Simulation summary

| crystal | space group | system | theory | result |
|---|---|---|---|---|
| (101) tetragonal TcRb2Cl2Br4 surface | I4/mmm | 17.5 Å thick film | r2SCAN | electronic DOS in a window of about ±0.2 eV centered on the Fermi energy 1.433 states/eV per atom |
| tetragonal MoW2 | I4/mmm | - | r2SCAN | electronic DOS in a window of about ±0.2 eV centered on the Fermi energy 0.454 states/eV per atom; mean magnitude of the group velocity on the Fermi surface 7.584 10⁵ m/s |